Calculated properties

With r2SCAN+rVV10 on r2SCAN geometries, we obtain for (0001) cleavage with Cr replacing Ru atoms at the fracture plane in ruthenium metal (space group P63/mmc) (1 Cr per 4 primitive in-plane unit cells (planar density 3.95 × 10¹⁴ cm⁻²), electrically neutral cell, fracture plane between layers initially 2.13 Å apart) (remark: not checked against measurements; r2SCAN probably overstates the clean faces' magnetism) a rigid ΔW_sep per Cr atom (doped minus pure crystal) of -0.33 eV, a peak cohesive stress in unrelaxed cleavage, approximated by the stress at r2SCAN's peak-stress opening of 40.0 GPa and a relative change in peak traction compared with the pure crystal, estimated at the r2SCAN peak opening of -4.8 %.